Calculated properties

Calculations on Na3Nd2YTe6 [C2/m] with r2SCAN+rVV10 yield a mean Bader charge (Na) of 0.86 e, a mean Bader charge (Nd) of 1.78 e, a mean Bader charge (Y) of 1.88 e and a mean Bader charge (Te) of -1.33 e. With r2SCAN, we obtain for Au2GaSb [R3m] an interband ε2 (0.5 eV) of 37, an interband ε2 (0.75 eV) of 45, an interband ε2 (1 eV) of 51, an interband ε2 (1.25 eV) of 54, an interband ε2 (1.5 eV) of 50 and an interband ε2 (2 eV) of 23. Calculations on Ba2SrRe2N6 [C2/m] with r2SCAN shifted to the HSE06 gap yield an onset of direct absorption at 1 per μm of 3.10 eV, a calculated onset above band gap of 0.27 eV, an onset of direct absorption at 10 per μm of 3.74 eV, a direct absorption at 589 nm of 0.00 per μm and an efficiency of an ideal solar cell 0.5 μm thick by direct absorption of 3.1 %. Calculations on CeCuAl3 [I4mm] with r2SCAN yield a resistivity times mean free path along worst axis of 30.3 ×10⁻¹⁶ Ω m². With r2SCAN shifted to the HSE06 gap, we obtain for MgV3O9 [C2/c] a refractive index at 589 nm (at 53° from c) of 0.33, a refractive index at 589 nm (along b) of 1.60 and a refractive index at 589 nm (at 15° from a) of 1.84. With r2SCAN+SOC, we obtain for RbTl2LaCl6 [R3] a r2SCAN gap with the coupling of 4.28 eV. With r2SCAN, we obtain for TaCoAl2 [P4/mmm] a states at Fermi level with spin-orbit coupling of 0.44 per eV per atom and a cohesive energy with spin-orbit coupling of 5.25 eV/atom. With r2SCAN, we obtain for Mg2RuAl [P4mm] a states at the Fermi level per eV per atom of its element (Ru 4d) of 0.39 and a states at the Fermi level per eV per atom of its element (Al 3p) of 0.35. Calculations on CrRuRh4 [C2/m] with r2SCAN yield a nearest neighbours (Rh–Rh) of 2.64 Å, a nearest neighbours (Cr–Rh) of 2.66 Å and a nearest neighbours (Ru–Rh) of 2.66 Å. Calculations on C3H6Br2Cu2N6 [P21/m] with r2SCAN+rVV10 shifted to the HSE06 gap yield an onset of direct absorption at 1 per μm of 4.41 eV, a calculated onset above band gap of 0.34 eV, an onset of direct absorption at 10 per μm of 4.78 eV, a direct absorption at 589 nm of 0.00 per μm and an efficiency of an ideal solar cell 0.5 μm thick by direct absorption of 0.0 %. Calculations on Sc3Mg3In2 [Amm2] with r2SCAN yield a formation energy of -0.25 eV/atom. With r2SCAN+rVV10 shifted to the HSE06 gap, we obtain for MgGeF6·6H2O [P21/c] an onset of direct absorption at 1 per μm of 7.41 eV, a calculated onset above band gap of 0.19 eV, an onset of direct absorption at 10 per μm of 9.49 eV, a direct absorption at 589 nm of 0.00 per μm and an efficiency of an ideal solar cell 0.5 μm thick by direct absorption of 0.0 %. With r2SCAN, we obtain for Hf2PtGe2 [C2/m] a calculated band gap of 0.00 eV. Calculations on AgHgS [C2/m] with r2SCAN+rVV10 shifted to the HSE06 gap yield a calculated onset above band gap of 0.20 eV, an onset of direct absorption at 10 per μm of 2.56 eV, a direct absorption at 589 nm of 2.1 per μm and an efficiency of an ideal solar cell 0.5 μm thick by direct absorption of 20.6 %. Calculations on Ni6Ga2B [Fm-3m] with r2SCAN yield a bulk modulus of 202 GPa. Calculations on CaRu2O6 [Pnma] with r2SCAN yield an elastic constant (C11) of 274 GPa, an elastic constant (C12) of 47.8 GPa, an elastic constant (C13) of 127 GPa, an elastic constant (C22) of 372 GPa, an elastic constant (C23) of 68.7 GPa and an elastic constant (C33) of 231 GPa. With r2SCAN+rVV10, we obtain for Rb2LiCmCl6 [Fm-3m] a site moments (Cm) of 6.64 μB. Calculations on ZrCo8Zn3 [P3m1] with r2SCAN yield a mean Bader basin volume (Zr) of 13.0 Å³, a mean Bader basin volume (Co) of 12.5 Å³ and a mean Bader basin volume (Zn) of 12.8 Å³. Calculations on WPt5 [Cmmm] with r2SCAN yield an elastic constant (C11) of 374 GPa, an elastic constant (C12) of 241 GPa, an elastic constant (C13) of 219 GPa, an elastic constant (C22) of 371 GPa, an elastic constant (C23) of 230 GPa and an elastic constant (C33) of 364 GPa. With r2SCAN, we obtain for TiPtAl [P63/mmc] an electrons per atom (filled shells, Ti 3d) of 2.8, a band centre from the Fermi level (filled shells, Ti 3d) of -1.91 eV, an electrons per atom (filled shells, Pt 5d) of 8.9, a band centre from the Fermi level (filled shells, Pt 5d) of -4.17 eV, an electrons per atom (filled shells, Al 3p) of 2.4 and a band centre from the Fermi level (filled shells, Al 3p) of -3.37 eV. With r2SCAN, we obtain for YRh2B2C [I4/mmm] a permittivity at 633 nm (ε1) of 2.8 and a permittivity at 633 nm (ε2) of 18. Calculations on C13H13ClN2OS [P-1] with r2SCAN+rVV10 yield an electron mass (at 10° from b) of 4.3 m_e and an electron mass (at 4° from [1−11]) of 17 m_e. Calculations on TiSe2 [R-3m] with r2SCAN+rVV10 yield a resistivity times mean free path along worst axis of 412 ×10⁻¹⁶ Ω m². With r2SCAN+rVV10, we obtain for C7H8N2O [P21] a hole mass (along b) of 2.4 m_e and a hole mass (along a) of 2.5 m_e. Calculations on MnPt3Cu [Cmcm] with r2SCAN yield a nearest neighbours (Mn–Pt) of 2.65 Å and a nearest neighbours (Pt–Cu) of 2.65 Å. Calculations on PdSiSe [Pca21] with r2SCAN yield a bulk modulus of 115 GPa. Calculations on Ba2Zr3S8 [C2/m] with r2SCAN+rVV10 shifted to the HSE06 gap yield a refractive index at long wavelengths of 2.47, an electronic permittivity of 6.10, a refractive index at 589 nm of 2.71, a birefringence at long wavelengths of 0.115, a birefringence at 589 nm of 0.207 and an onset of direct absorption at 1 per μm of 2.58 eV. With r2SCAN, we obtain for Ba3AgBiO6 [R-3c] a bulk over shear modulus of 2.63, a longitudinal sound speed of 4.29 km/s, a transverse sound speed of 2.16 km/s, a mean sound speed of 2.42 km/s, a Debye temperature of 277 K and a minimum lattice thermal conductivity of 0.71 W/(m K). With r2SCAN, we obtain for Rh2Cu3Zn3 [Pmmm] a width of hyperbolic range of 0.00 eV and a mean interband ε2 from 800 to 2500 nm of 21. With r2SCAN, we obtain for Y4CON2 [I4/mmm] a shear modulus of 119 GPa, a Young's modulus of 284 GPa, a Poisson ratio of 0.19, a density of 5.72 g/cm³, a hydrostatic bulk modulus of 155 GPa and a universal anisotropy index of 0.00. Calculations on Na3Pu2Cl8 [C2/m] with r2SCAN+rVV10 yield a formation energy of -2.26 eV/atom. Calculations on CaAg2TeSe4 [Imma] with r2SCAN yield an elastic constant (C44) of 18.1 GPa, an elastic constant (C55) of 17.5 GPa and an elastic constant (C66) of 25.5 GPa.